Calculated properties

According to r2SCAN+SOC, BaSr₃Pd [I4mm] has a density of states within about 0.2 eV of the Fermi level of 0.664 states/eV per atom.
According to DFT (LDA), a (100)-cut slab of LaIr₂Al₂ (≈8-Å-thick layer with the outermost Al substituted by Cd, indices in the ordered crystal's lattice basis) has a density of states within about 0.2 eV of the Fermi level of 0.543 states/eV per atom.
According to DFT (r2SCAN), rock-salt USb(001) (12.2 Å thick) (remark: doubtful: the run may have ended in a false, metastable or unconverged electronic or spin state) has a density of states within about 0.2 eV of the Fermi level of 1.769 states/eV per atom, a spin polarisation near the Fermi level of 89.62 % and a largest spin moment on one atom of 2.640 μB.
At the DFT (r2SCAN) level, TiPd₇ [I4/mmm] shows a density of states within about 0.2 eV of the Fermi level of 0.819 states/eV per atom.
According to hybrid DFT (HSE06), the (110) surface of MnFeAl2 [Cmcm] (4.1 Å film) has a density of states within about 0.2 eV of the Fermi level of 0.268 states/eV per atom, a spin polarisation near the Fermi level of -7.40 % and a largest spin moment on one atom of 3.842 μB.
At the HISS level, GdRhSi(110) [Pnma] (3.7 Å thick) shows a density of states within about 0.2 eV of the Fermi level of 0.362 states/eV per atom, a spin polarisation near the Fermi level of 5.41 % and a largest spin moment on one atom of 7.274 μB.
At the hybrid DFT (HSE06) level, Sc₃Ir₂Co(101̄0) [P3̄m1] (7.7 Å thick) shows a density of states within about 0.2 eV of the Fermi level of 0.347 states/eV per atom, a spin polarisation near the Fermi level of 8.58 % and a largest spin moment on one atom of 1.734 μB.
According to DFT (PBEsol), Ag₇Cu₃(101) [P4/mmm] (8.4 Å thick) has a density of states within about 0.2 eV of the Fermi level of 0.344 states/eV per atom.
According to HSE12s, PdTeSe [P21/m] has a density of states within about 0.2 eV of the Fermi level of 0.367 states/eV per atom.
According to DFT (r2SCAN), the (101) surface of Ag2In2Sn [P4/mbm] (7.6 Å film) (remark: doubtful) has a density of states within about 0.2 eV of the Fermi level of 0.316 states/eV per atom.
At the DFT (PBEsol) level, CaPd₂InGa [P4/nmm] shows a density of states within about 0.2 eV of the Fermi level of 0.501 states/eV per atom.
According to DFT (LDA), Ag₂AsS₃(010) [Imm2] (11.4 Å thick) has a density of states within about 0.2 eV of the Fermi level of 0.371 states/eV per atom.